1. m-zirconia, S on the O site, on O bonded to 3 Zr at 2.09 Å on average, magnetization 0 μB per cell at charge 0 and 1 μB per cell at charge -1: HSE06 (remark: the host also self-traps holes; such energies were too low in their lab check) vertical emission energy for recombination of a valence band hole with the defect in charge state -1 4.30 eV
2. H-terminated Si(100)-(2×1), one H per surface dimer atom, reaction Si-H* + MoCp2H2 → Si-MoH(C5H5)2* + H2 (MoCp2H2 = bis(cyclopentadienyl)dihydridomolybdenum), lateral cell area: 1.18 nm²: optB88-vdW//r2SCAN+rVV10 (remark: not checked against measurements) E(adsorbed products) − E(separated reactants) -0.95 eV, ΔE, separated reactants → separated products -0.86 eV, E_des of the gaseous product 0.08 eV
3. PdSn [Pnma, #62], lattice parameters b < a < c: r2SCAN + Boltzmann transport with electron-phonon scattering (remark: this method missed its lab check) ρph along the a axis at 295 K 12.0 μΩ cm, ρph along the b axis at 295 K 10.3 μΩ cm, c-axis phonon-limited resistivity at 295 K 13.1 μΩ cm, phonon-limited ρ (295 K, from direction-averaged σ) 11.7 μΩ cm, EMFP at 295 K (ρλ product / phonon-limited resistivity) 14.5 nm
4. monoclinic HfO2 [P21/c], C on O's site next to C on O's site, charge -1, spin 1/2, on the O site with 4 Hf at a mean 2.20 Å and the O site with 3 Hf at a mean 2.08 Å, about C1 symmetry, nucleus: Hf with 5 O at 2.03 to 2.46 Å and 2 C at 2.12 to 2.17 Å, 2.17 Å from the atom with the most spin: DD-PBE0 on HSE06 geometries Voronoi spin population of the atom 0.014 electrons
5. alpha-quartz germanium dioxide [P3121, #152], In on the Ge site: DD-RSH-CAM nearest-neighbour In–O distance, charge state +3 1.94 Å, In off-site displacement, q = +3 2.05 Å, nearest-neighbour In–O distance, charge state 0 1.95 Å, In off-site displacement, q = 0 0.48 Å, nearest-neighbour In–O distance, charge state -1 1.99 Å, In off-site displacement, q = -1 0.14 Å
6. the (109)[010] symmetric tilt grain boundary in C11b MoSi2: LAK + Landauer transport (remark: the same calculation in r2SCAN missed its lab check on pure metals' clean boundaries; sensitive to the cell, as the crystal has few channels) area-normalized resistance 10.4 fΩ m², 1 − T̄ (T̄ = mean electron transmission probability) 53.9 %, Landauer conductance per unit area 0.05171 ×10¹⁵ S/m²
7. H3O⁺-assisted cleavage of the Si–N bond of Si(OH)3-NHSiH3 (a Si3N4 model cluster) by HF in water, 3 additional explicit water molecules, 1 M preassociated etchant, associative pathway: ωB97M-V/SMD//B3LYP-D4 (remark: this method missed its lab check; the change with temperature is unreliable; ωB97M-V's Si-N barriers are far below those from measured etch rates) effective activation Gibbs energy at 80 °C (maximum rise above the lowest preceding minimum, reactants included) 38.3 kJ mol⁻¹, log₁₀(k_TST/s⁻¹) per bond (80 °C, [preassociated etchant] = 1 M) 7.2
8. nitrogen-on-oxygen substitutional defect in amorphous indium-gallium-zinc oxide (In:Ga:Zn molar ratio of 2:1:1), charge -1, as a nitride ion, with N bonded to Ga at 1.86 Å, Zn at 1.98 Å, In at 2.12 Å, In at 2.24 Å: r2SCAN (remark: a learned potential made the glass) highest harmonic vibrational frequency of the defect atoms (host fixed) 719 1/cm, Bader charge on that N atom -1.55 e
9. 4H-silicon carbide [P63mc, #186], interstitial Ni: DD-RSH-CAM (remark: a lower state may be missing; less sure for a partly filled d or f shell; this method missed its lab check) (2+/1+) charge transition level above the VBM 1.39 eV, (2+/1+) charge transition level below the CBM 1.94 eV, (1+/0) charge transition level above the VBM 1.67 eV, (1+/0) charge transition level below the CBM 1.67 eV
10. a-Ga-Zn-O (cation ratio Ga:Zn = 1:1), O atom (bonded to 3 Ga; 3.12 Å from the defect) at an O vacancy (charge 0; the missing O was bonded to 2 Ga and 1 Zn; nearest metals Zn at 1.6 Å, Ga at 1.6 Å, Ga at 2.7 Å, Zn at 3.7 Å and Ga at 3.7 Å): r2SCAN (remark: not checked against measurements; a learned potential made the glass; with the core hole its sign may differ) initial-state contribution to the O 1s binding energy shift from the average over O atoms in the defect-free film 0.15 eV, defect-induced initial-state shift in the O 1s binding energy of the same atom 0.01 eV
11. gaseous AlBr2: ωB97M-V//PBE0-D3(BJ) ground-state spin multiplicity (2S+1) 2
12. cyclo[CCHCH(O)CHCHCH]* + O* → cyclo[CCCH(O)CHCHCH]* + OH* on Mo(110): harmonic transition-state theory on r2SCAN+rVV10//rev-vdW-DF2 (remark: the same calculation in rev-vdW-DF2 missed its lab check on barriers) log10 k_fwd (s⁻¹ per site, unit coverages) at 200 °C -6.9, log10 k_fwd (s⁻¹ per site, unit coverages) at 300 °C -3.4, log10 k_fwd (s⁻¹ per site, unit coverages) at 400 °C -1.0, log10 of the backward rate constant in site⁻¹ s⁻¹ at 300 °C and unit coverages 5.1
13. rubidium–molybdenum neutral-atom pair in isolation, most stable electronic state found within the spin-unrestricted approach: scalar-relativistic CCSD(T) (remark: unlike r2SCAN's) net number of unpaired electrons at 1.2 Å 1
14. germanium triphosphide [R-3m, #166], r2SCAN-relaxed structure: r2SCAN + SOC specific Sharvin conductance, (0001) plane 0.405 ×10¹⁵ S/m², specific Sharvin conductance, (10-10) plane 0.293 ×10¹⁵ S/m², specific Sharvin conductance, (11-20) plane 0.301 ×10¹⁵ S/m², specific Sharvin conductance, (10-11) plane 0.326 ×10¹⁵ S/m²
15. Rh (single atom) / free-standing pristine 1L 1T-SnS2: r2SCAN+rVV10 (remark: not checked against measurements) ΔE‡ for passage through the sheet, relative to the landing site 2.00 eV
16. amorphous SiO2 with free OH at a surface density of 1.4 groups/nm², one impact of a neutral 25 eV Ar atom, incident along the normal, aimed at a point 0.1 Å from the middle of the widest gap between the top atoms, on a line that passes 0.78 Å from O 3.4 Å below the top and 1.48 Å from Si 3.7 Å below the top, slab at 0 K: r2SCAN molecular dynamics (remark: not checked against measurements; the total energy wasn't well conserved; one trajectory, not a mean; a learned potential made the glass) reflected Ar kinetic energy 3.84 eV, energy ratio E1/E0 of the scattered Ar projectile 15.4 %
17. wurtzite-type Al0.83Sc0.17N with indium substituted on 2.08% of the cation sites, fully relaxed, single Al39Sc8InN48 SQS, single domain: PBEsol (remark: the same calculation in r2SCAN+rVV10 missed its lab check) piezoelectric tensor component d33 11.7 pm/V, piezoelectric tensor component d31 -4.6 pm/V, piezoelectric tensor component d15 -3.3 pm/V, clamped-film piezoelectric coefficient d33,f along c 7.44 pm/V
18. Te(SiH3)2⁻(g) → Te(SiH3)⁻(g) + SiH3(g): ωB97M-V//ωB97X-D3(BJ) (remark: not checked against measurements) dissociation energy at 0 K 0.60 eV
19. O-bound tris(dimethylamido)molybdenum fragment from the reaction of Mo(NMe2)4 with surface O-H (byproduct HNMe2) on amorphous Al2O3 having 7.2 OH per nm², reaction Mo(NMe2)3* + H2 → MoH(NMe2)2* + HNMe2, 10 Pa gas pressure, 1.11 nm² cell: transition-state theory on rev-vdW-DF2//r2SCAN+rVV10 (remark: not checked against measurements; a spin crossing wasn't calculated; a structure isn't fully relaxed; its electronic state is in doubt; one patch of a glass that a learned potential made; the path was followed in a higher electronic state; the precursor's own reaction is doubtful; the slab has a lower form) activation energy for reaction out of the adsorbed state from the Arrhenius equation at 250 °C 0.52 eV, common logarithm of the forward reaction rate coefficient (per second, from the adsorbed state) at 250 °C 6.5
20. random wurtzite Al0.833Y0.167N alloy: r2SCAN average Bader atomic charge of Al 2.49 e, average Bader atomic charge of Y 1.97 e, average Bader atomic charge of N -2.40 e
21. am-Ga2O3, O atom (bonded to 3 Ga; 3.88 Å from the defect) at interstitial H (charge +1; as a hydroxyl; nearest metals Ga at 2.4 Å, Ga at 2.5 Å, Ga at 2.6 Å, Ga at 2.7 Å and Ga at 3.2 Å): LAK on r2SCAN geometries (remark: such values missed their lab check; a learned potential made the glass) nuclear quadrupole coupling constant C_Q of ¹⁷O 5.41 MHz
22. O vacancy in the near-interface region of a SiO2/Si3N4 heterostructure, 0.2 Å from interface 1 in a-Si3N4, coordinated by 2 Si: TASK (remark: one site in one model; one charge is only metastable; the glass itself may hold the carrier; the defect moves or rebonds away from this site; not converged with the cell's size; the same calculation in HSE06 missed its lab check) +2/+1 CTL referenced to the VBM of amorphous Si3N4 -0.16 eV, +2/0 CTL referenced to the VBM of amorphous Si3N4 -0.64 eV
23. electron-impact cracking of CF3CH2I gas to CF3⁺ + CH2I + 2e⁻, parent molecule: 1,1,1-trifluoro-2-iodoethane: CCSD(T)//ωB97X-D3(BJ) minimum energy thermochemically required for the reaction at 0 K 13.16 eV
24. third intermediate in the aqueous cleavage of the Si-N bond of Si(NH2)3-N(CH3)SiH3 (a cluster model of SiCN) by HF, 3 further explicit waters, etchant at 1 mol/L, associative path; at this point: adduct: B3LYP-D4/C-PCM Si(central)–N(leaving) bond length 2.105 Å, length of the new Si-F bond 1.718 Å, entering group–reaction centre–leaving group bond angle 177 degrees
25. monoclinic Hf0.5Zr0.5O2 (P21/c) alloyed with Si at 6.25% of the metal sites, -2% biaxial strain relative to the polar phase's (111) plane, lowest-energy orientation for this phase, one Hf15Zr15Si2O64 SQS cell: HSE06 on r2SCAN+rVV10 geometries (remark: not checked against measurements; the monoclinic phase is strongly distorted) relative energy with respect to the ferroelectric Pca2_1 film -52.1 meV per formula unit
26. the reaction SiHCl3* → SiHCl2* + Cl* on Si-terminated NiSi2(111): harmonic transition-state theory on rev-vdW-DF2 (remark: this method missed its lab check on barriers) log10 of the forward rate constant in s⁻¹ at 200 °C 7.2, log10 of the forward rate constant in s⁻¹ at 300 °C 8.1, log10 of the forward rate constant in s⁻¹ at 400 °C 8.7, log10 of the backward rate constant in site⁻¹ s⁻¹ at 300 °C and unit coverages 0.2, log10 of the reactive uptake coefficient per gas-surface collision at T = 300 °C -4.8
27. amorphous phase of In-Ga-Zn-O with 1:3:6 cation stoichiometry, O atom (bonded to 1 In, 1 Ga and 1 Zn; 2.84 Å from the defect) at an O vacancy holding two H (charge +2; as one H on metal and a hydroxyl; the missing O was bonded to 1 Ga and 3 Zn; nearest metals Ga at 1.8 Å, Zn at 2.1 Å, Zn at 2.3 Å, Zn at 2.8 Å and Zn at 3.3 Å): HSE06 on r2SCAN geometries (remark: such values missed their lab check; a learned potential made the glass; the structure isn't a minimum in HSE06) nuclear quadrupole coupling constant C_Q of ¹⁷O 5.67 MHz
28. uncovered TiN(100) compared with amorphous SiO2 having an OH density of 4.1 nm⁻², initial uptake of MoCl5 after the inhibitor (dimethylamino)trimethylsilane (100 Pa; a full layer wherever it stays), precursor supplied at 10 Pa: transition-state theory on rev-vdW-DF2//r2SCAN+rVV10 (no better than guessing on published processes) (remark: this method missed its lab check on sticking probabilities; first steps on ideal surfaces, not a film's selectivity; one patch of a glass that a learned potential made; the slab has a lower form; this approach missed its lab check on selectivity) base-10 logarithm of the TiN(100)-to-SiO2 uptake rate ratio at 250 °C 17.3
29. HZO [Pc, #7], Y on the Zr site complexed with interstitial H, polar orthorhombic phase, alternating Hf and Zr (001) layers, charge state -2, C1 symmetry: PBEsol at r2SCAN's lattice d(H–Hf) at the defect (96-atom host supercell, 1 k-point) 2.023 Å
30. the fcc Ir(111) / about 10 Å of melt-quenched W2N / fcc Ir(111) junction, the lowest in energy of 3 small samples, listed from the bottom up, close-packed rows parallel, the two leads aligned: r2SCAN (remark: this method missed its lab check; a learned potential made the glass) W_sep (rigid) at the weakest rigid cut 4.04 J/m^2, relaxed W_sep, weakest rigid-cut plane 3.89 J/m^2, unrelaxed Wad, lower Ir/W2N 6.57 J/m^2, rigid-cut work of separation, W2N/upper Ir 6.76 J/m^2
31. splitting of an adsorbed N2 molecule into 2 N adatoms on F-precovered Ru(0001), F coverage 11.8 nm⁻², simulation cell of 1.02 nm² in the surface plane: RPBE//rev-vdW-DF2 (remark: not checked against measurements) reaction energy with each species adsorbed separately 0.31 eV
32. amorphous phase of In-Ga-Zn-O with 1:1:4 cation stoichiometry, O atom (of a hydroxyl; neighbours Zn at 2.16 Å (which has 5 O), In at 2.20 Å (6 O), In at 2.26 Å (6 O); H at 0.977 Å; 0.98 Å from the defect) at interstitial H (charge +1; as a hydroxyl; nearest metals Zn at 2.5 Å, Zn at 2.5 Å, In at 2.6 Å, Zn at 2.7 Å and In at 2.7 Å): r2SCAN (remark: not checked against measurements; a learned potential made the glass; includes a lasting rearrangement of the glass; without the cell's charged background, about 0.2 eV higher per unit of positive charge; with the core hole its sign may differ) initial-state contribution to the O 1s binding energy shift from the average over O atoms in the defect-free film 0.86 eV, defect-induced initial-state shift in the O 1s binding energy of the same atom 1.13 eV